Calculations on Ag2 Ba2 Ce1 S5 (C2/m) with r2SCAN+rVV10 yield a density of 5.21 g/cm³, an energy above competing phases of -21 meV/atom and a cohesive energy of 4.75 eV/atom.
Calculations on CsCl-type TbSb with DFT-r2SCAN yield a density of 8.49 g/cm³, an energy above competing phases of 441 meV/atom and a states at Fermi level of 0.53 per eV per atom.
Calculations on TiSn2 (Fddd) with DFT-r2SCAN yield a density of 7.04 g/cm³, an energy above competing phases of 42 meV/atom, a cohesive energy of 3.95 eV/atom and a states at Fermi level of 0.67 per eV per atom.
With r2SCAN+rVV10, we obtain for Ag1 Pt4 Y1 (F4̄3m) a density of 15.43 g/cm³, an energy above competing phases of -39 meV/atom, a cohesive energy of 6.10 eV/atom and a states at Fermi level of 0.77 per eV per atom.
In the lab, O4 V1 Y1 (I41/amd) shows a density of 4.23 g/cm³ (single crystal, 300 K). Calculations on O4 V1 Y1 (I4₁/amd) with r2SCAN+rVV10 yield a density of 4.28 g/cm³, an energy above competing phases of -192 meV/atom and a cohesive energy of 6.78 eV/atom.
With DFT-r2SCAN, we obtain for BeSiP2 (I-42d) a density of 2.46 g/cm³, an energy above competing phases of -153 meV/atom and a cohesive energy of 4.27 eV/atom.
Experiment gives O9 Te4 (R-3) a density of 5.9 g/cm³ (single crystal). Calculations on O9 Te4 (R3̄) with r2SCAN+rVV10 yield a density of 5.98 g/cm³, an energy above competing phases of -6 meV/atom and a cohesive energy of 3.84 eV/atom.
Calculations on perovskite TbRhO₃ with r2SCAN+rVV10 yield a density of 9.07 g/cm³ and an energy above competing phases of -68 meV/atom.
With DFT-r2SCAN, we obtain for Co4 Fe1 Mn5 (P4/mmm) a density of 7.92 g/cm³, an energy above competing phases of 166 meV/atom, a cohesive energy of 4.03 eV/atom and a states at Fermi level of 0.65 per eV per atom.
With DFT-r2SCAN, we obtain for Al1 Sc1 Si1 (P6̄2m) a density of 3.25 g/cm³, an energy above competing phases of 54 meV/atom, a cohesive energy of 4.66 eV/atom and a states at Fermi level of 0.38 per eV per atom.
With DFT-PBEsol, we obtain for beta-Rh₂As a density of 11.07 g/cm³, an energy above competing phases of 62 meV/atom and a states at Fermi level of 0.70 per eV per atom.
With DFT-r2SCAN, we obtain for In3 O6 Sn1 (R3̄) (without spin polarization) a density of 6.88 g/cm³, a cohesive energy of 4.45 eV/atom and a states at Fermi level of 0.087 per eV per atom.
Calculations on Ag5 Au5 Zn2 (C2/m) with DFT-r2SCAN yield a density of 13.59 g/cm³, an energy above competing phases of 22 meV/atom, a cohesive energy of 2.97 eV/atom and a states at Fermi level of 0.26 per eV per atom.
Calculations on P7 Rh12 Sc2 (P6̄) with DFT-r2SCAN yield a density of 8.66 g/cm³, an energy above competing phases of 38 meV/atom, a cohesive energy of 5.57 eV/atom and a states at Fermi level of 0.59 per eV per atom.
With r2SCAN+U, we obtain for H2 Na2 Ni3 O10 P2 (C2/m) a density of 3.82 g/cm³ and an energy above competing phases of -7 meV/atom.
Calculations on Ga1 Pt1 Th1 (P6̄2m) with DFT-r2SCAN yield a density of 12.94 g/cm³, an energy above competing phases of -42 meV/atom, a cohesive energy of 5.94 eV/atom and a states at Fermi level of 0.35 per eV per atom.
With r2SCAN+rVV10, we obtain for orthorhombic Sr2Si (Pnma) a density of 3.42 g/cm³, an energy above competing phases of -37 meV/atom and a cohesive energy of 3.38 eV/atom.
Calculations on InGeSe3 (P-31m) with r2SCAN+rVV10 yield a density of 5.50 g/cm³, an energy above competing phases of -41 meV/atom and a cohesive energy of 3.48 eV/atom.
With DFT-r2SCAN, we obtain for Ag3 Au2 Sn1 (Fddd) a density of 12.66 g/cm³, an energy above competing phases of 49 meV/atom, a cohesive energy of 3.15 eV/atom and a states at Fermi level of 0.26 per eV per atom.
With DFT-r2SCAN, we obtain for La2RhCu (P21/m) a density of 7.57 g/cm³, an energy above competing phases of 16 meV/atom, a cohesive energy of 4.79 eV/atom and a states at Fermi level of 0.74 per eV per atom.
With DFT-r2SCAN, we obtain for Ca1 O6 Sn1 Ti2 (Amm2) a density of 4.54 g/cm³, an energy above competing phases of 39 meV/atom and a cohesive energy of 6.14 eV/atom.
Calculations on TiSn9O20 (C2/m) with DFT-r2SCAN yield a density of 6.66 g/cm³, an energy above competing phases of 11 meV/atom and a cohesive energy of 4.99 eV/atom.
Calculations on BaIrGa6 (P4/mmm) with DFT-r2SCAN yield a density of 7.77 g/cm³, an energy above competing phases of 26 meV/atom, a cohesive energy of 3.75 eV/atom and a states at Fermi level of 0.35 per eV per atom.
Calculations on Cd3AsCl3 (Pnma) with r2SCAN+rVV10 yield a density of 4.61 g/cm³, an energy above competing phases of 11 meV/atom and a cohesive energy of 2.53 eV/atom.
Calculations on LiCu (Fd-3m) with DFT-r2SCAN yield a density of 4.67 g/cm³, an energy above competing phases of 43 meV/atom, a cohesive energy of 2.73 eV/atom and a states at Fermi level of 0.34 per eV per atom.
With DFT-r2SCAN, we obtain for ZnMn2S4 (Fd-3m) a density of 3.89 g/cm³, an energy above competing phases of 38 meV/atom, a cohesive energy of 3.71 eV/atom and a states at Fermi level of 0.43 per eV per atom.
Calculations on MgHg2Te3 (Imm2) with DFT-r2SCAN yield a density of 6.41 g/cm³, an energy above competing phases of 13 meV/atom and a cohesive energy of 2.05 eV/atom.
In the lab, CePO4 (P6222) shows a density of 4.19 g/cm³ (hexagonal). Calculations on hexagonal CePO₄ with r2SCAN+rVV10 yield a density of 4.13 g/cm³, an energy above competing phases of 56 meV/atom and a cohesive energy of 6.45 eV/atom.
With r2SCAN+rVV10, we obtain for Se6 Sn5 (C2/m) a density of 5.96 g/cm³, an energy above competing phases of 46 meV/atom, a cohesive energy of 3.47 eV/atom and a states at Fermi level of 0.33 per eV per atom.
With DFT-r2SCAN, we obtain for F6 Mn1 Pd1 (R3̄) a density of 4.70 g/cm³, an energy above competing phases of -55 meV/atom and a cohesive energy of 3.79 eV/atom.
With DFT-r2SCAN, we obtain for Cu2 P1 Se3 (Imm2) a density of 5.32 g/cm³, an energy above competing phases of 46 meV/atom, a cohesive energy of 3.28 eV/atom and a states at Fermi level of 0.26 per eV per atom.
Calculations on Al9 B1 O18 Sr1 Zr1 (P6₃/m) with DFT-r2SCAN yield a density of 4.26 g/cm³ and a cohesive energy of 6.56 eV/atom.